Calculated properties

When Na2CdSiSe2S2 [C2] is calculated with hybrid DFT (HSE06), the mean nearest-neighbour distance of Se is 2.291 Å and the mean nearest-neighbour distance of S is 2.132 Å.

We ran DFT (PBEsol) on CsNa2TaSe2S2 [Fmm2] and found that its mean nearest-neighbour distance of Se is 2.415 Å.

When the rubidium strontium zinc selenide Rb2SrZn2Se4 [C2/m] is calculated with DFT (r2SCAN), the mean nearest-neighbour distance of Se is 2.471 Å.

We ran DFT (PBEsol) on Li2BaSiSTe2Se [Cm] and found that its mean nearest-neighbour distance of Se is 2.278 Å and its mean nearest-neighbour distance of Te is 2.512 Å.

When BeCd4Se2S3 [C2] is calculated with DFT (r2SCAN), the mean nearest-neighbour distance of Se is 2.276 Å and the mean nearest-neighbour distance of S is 2.257 Å.

We ran r2SCAN+rVV10 on Sn2SeSC2N2F2 [Pmn21] and found that its mean nearest-neighbour distance of Se is 1.776 Å.